First-principles data

Compound; Symmetry; System; Functional; Result
ordered Hf0.5Zr0.5N; #194; -; GGA-PBEsol; phonon-limited resistivity at 300 K 23.3 μΩ cm
wurtzite-derived Zn2PN3; -; -1% biaxial strain in the (010) plane; r²SCAN; "energy relative to the unstrained cell 2.444 meV/atom; mean in-plane stress, positive in tension -3.777 GPa"